Computed values

With r²SCAN+rVV10, we obtain for the reaction Si-H* + MoO2Cl2 → Si-(MoO2Cl2·H)* on Si(110), with one H on each top Si atom (1.25 nm² cell) a H-Mo distance at the transition state (a bond that the reaction forms) of 1.87 Å, a O-Si distance at the transition state (a bond that the reaction forms) of 2.25 Å, a Si-H distance at the transition state (a bond that the reaction breaks) of 1.64 Å and a lower bound on the transition state's imaginary frequency of 189 cm-1.